Calculated properties

Calculations on CdZn3Se4 [R3m] (+2.4% biaxial strain in the (11-20) plane, other dimensions held) with PBEsol (remark: without LO-TO splitting) yield a highest zone-center phonon frequency of 219 cm-1.

Calculations on In3Al2Bi2 [C2/m, no. 12] (on the lattice of In3Ga2Bi2) with PBEsol (remark: without LO-TO splitting) yield a highest zone-center phonon frequency of 323 cm-1.

Calculations on Ca3AgGa2 [P4/mmm, no. 123] with HSE06 (remark: without LO-TO splitting) yield a highest zone-center phonon frequency of 192 cm-1.

With PBEsol, we obtain for Rb2TlInBr4 [P2/m] (remark: without LO-TO splitting) a highest zone-center phonon frequency of 92 cm-1.

With PET-OMat-S (machine-learned potential), we obtain for K2NaLiTe2 [P-4m2, no. 115] (remark: without LO-TO splitting) a highest zone-center phonon frequency of 252 cm-1.

With SevenNet-l3i5 (machine-learned potential), we obtain for PdAuIn2 [P4/mmm, no. 123] (at 10 GPa) (remark: doubtful: it relaxed to a cell whose proportions differ from the given one's by over 8%; without LO-TO splitting) a highest zone-center phonon frequency of 149 cm-1.

With r2SCAN, we obtain for TiGaB [P-6m2, no. 187] (remark: without LO-TO splitting) a highest zone-center phonon frequency of 639 cm-1.

Calculations on RhCu2 [C2/m, no. 12] with PET-OMat-S (machine-learned potential) (remark: without LO-TO splitting) yield a highest zone-center phonon frequency of 250 cm-1.